Computed values

Calculations on an F atom (in F3Si; bonded to Si, and to Al of the surface) of reacted SiF4 (split into F3Si (on Al, F and O) and F (on Al)) on amorphous Al2O3 with a surface fluorine density of 7.2 nm⁻² (surface coverage 0.90 nm⁻²) with PBEsol ΔSCF on r2SCAN+rVV10 geometries (remark: not checked against measurements; one small patch, and a learned potential made the glass; the surface is metastable, as it has a lower form; other products may be lower) yield a F 1s CLS vs. Si-bonded F in gas-phase SiF4 of -1.12 eV. With rev-vdW-DF2, we obtain for CH3O on Rh(111) with 6.0 preadsorbed Cl atoms per nm² (supercell area of 1.01 nm²) (remark: this method missed its lab check on clean surfaces) a formation energy E_f with respect to gaseous CH4, H2O and H2 of 1.26 eV and a coverage-induced change in adsorption energy from the clean surface (positive if weaker) of 0.42 eV. With ωB97M-V//ωB97X-D3(BJ), we obtain for the gas-phase electron-impact dissociative ionization FeBr2(CO) + e⁻ → Br⁺ + FeBr(CO) + 2e⁻ (remark: not checked against measurements) a thermochemical onset at 0 K of 14.73 eV. Calculations on an O atom (bonded to 2 In and 2 Zn; 3.17 Å from the defect) at an O vacancy holding two H (charge +2; as one H on metal and a hydroxyl; the missing O was bonded to 3 In and 1 Zn; nearest metals In at 2.1 Å, In at 2.1 Å, In at 2.6 Å, Zn at 2.7 Å and In at 3.6 Å) in amorphous In-Ga-Zn oxide (In:Ga:Zn = 5:1:3) with HSE06 on r2SCAN geometries (remark: such values missed their lab check; a learned potential made the glass; includes a lasting rearrangement of the glass) yield a ¹⁷O C_Q of -2.43 MHz. With transition-state theory on r2SCAN+rVV10, we obtain for the reaction C6H13S* → C6H13* + S* at a full inhibitor layer of hexanethiol (bound by HexSH → C6H13S* + ½ H2; 5.7 per nm²) on bare (0001) face of ruthenium (surface cell area 1.57 nm²) (remark: this method missed its lab check on layers' densities and losses; the loss may only thin the layer; the product can fall back, so it assumes a further step that takes 1 s; the products may lie far above their lowest places) a log10(r_net / s⁻¹) per site at 150 °C, competing reactions neglected of -5.3, a log10(r_net / s⁻¹) per site at 250 °C, competing reactions neglected of -4.3, a log10(r_net / s⁻¹) per site at 350 °C, competing reactions neglected of -3.6 and a log10(r_net / s⁻¹) per site at 450 °C, competing reactions neglected of -3.1. Calculations on a vacant magnesium site in rocksalt magnesium oxide (charge +1, spin 3/2, about C2v symmetry, nucleus: O with 5 Mg at 2.12 to 2.23 Å, 2.97 Å from the atom with the most spin) with r2SCAN on HSE06 geometries (remark: HSE06, which gave the structure, may spread the hole too far; in a test radical the isotropic part was over 25% off the all-electron value) yield an isotropic ¹⁷O hyperfine constant A_iso of -24.6 MHz and a ¹⁷O dipolar hyperfine coupling T (A∥ = a_iso + 2T) of -27.5 MHz. With PBEsol (partly with r2SCAN force constants) + T-matrix and Boltzmann transport, we obtain for a zinc substitutional on aluminum in B3 aluminum arsenide (charge -1, defect conc. 1E20 cm-3, w/o free-carrier scattering) (remark: the same calculation in r2SCAN missed its lab check on dopants that give free carriers; the defect's scattering is probably a little low) a LTC at 300 K with the defect modelled solely by changes in interatomic force constants of 60.2 W m⁻¹ K⁻¹. Calculations on Ru in place of one Ti atom 4.7 Å below the Si-terminated C54-TiSi2(111) surface (axes a < b < c) with rev-vdW-DF2 (remark: the clean surface is partly reconstructed) yield a height of the ruthenium atom over the uppermost atoms of the pristine surface of -4.74 angstrom, a shift of Ru from its lattice site of 0.06 angstrom, a nearest Ru–Si separation of 2.52 angstrom, an atoms-in-molecules (AIM) charge of ruthenium of -0.68 e and a maximal displacement magnitude among host atoms of 0.13 angstrom.